First-principles data

HISS predicts that interstitial H near the SiO₂/4H-SiC interfaces on both polar faces (model 3) (5.0 Å into the amorphous SiO₂ from interface 1, the Si face, (0001), of 4H-SiC against SiO₂, bonded to 1 O at charge +1, bonded to 1 Si at charge -1) (remark: one site in one model; a metastable level in HSE06; the same calculation in HSE06 missed its lab check) has a position of the +1/0 charge transition level relative to the valence-band maximum of 4H-SiC of 2.93 eV and a position of the 0/-1 charge transition level relative to the valence-band maximum of 4H-SiC of 1.90 eV.